Formula, Space group, Functional, Result
Rb2Pb2Ti2O7, P-3m1, DFT-HSE06, calculated minimum vertical gap between the valence and conduction bands 4.58 eV; calculated band gap including spin-orbit coupling 4.15 eV; calculated Eg^dir (with SOC) 4.24 eV
C8H6N2O, P21/c, r²SCAN+rVV10 shifted to the HSE06 gap, static refractive index n(0) 1.87; high-frequency dielectric constant 3.51; refractive index at 589 nm 1.95; long-wavelength birefringence 0.529; birefringence at 589 nm 0.618; Abbe number 15
ScRu2Ga, P4/mmm, DFT-r2SCAN, L* value 65; CIELAB a* 8; b* coordinate in CIELAB colour space -8; C* (CIELAB color) 11
KAgHfCl6, P-31c, r²SCAN+rVV10, Hf–Cl nearest-neighbor distance 2.46 Å; Ag–Cl nearest-neighbor distance 2.74 Å; K–Cl nearest-neighbor distance 3.07 Å
Pd12In3Bi, P4/mmm, DFT-r2SCAN, Pd–In nearest-neighbor distance 2.81 Å; dNN(Pd–Pd) 2.81 Å; Pd–Bi nearest-neighbor distance 2.84 Å
K3U2VTe6, C2/m, r²SCAN+rVV10, m*_DOS (electrons) 6.5 m0; conduction-band effective DOS at 300 K 4.2e+20 cm^-3; energy separation to the next conduction band of the same spin 0.55 eV; energy separation to the opposite-spin conduction band minimum 0.86 eV; hole effective mass 1.9 m0; DOS effective mass m*_DOS (holes) 1.8 m0
CaIrSi2, Cmcm, DFT-r2SCAN, unscreened Drude ħω_p 5.31 eV; lowest bare plasma energy over all polarisations 3.83 eV; energy of the lowest plasmon mode 17.44 eV; quasi-static Q_LSPR (−ε1/ε2) at 633 nm 0.34; solar absorptance of an opaque sample 42 %; fraction of daylight transmitted by a 10-nm-thick film 42 %
C11H10Cl2N4OZn, Fdd2, r²SCAN + SOC, r²SCAN bandgap including SOC 3.61 eV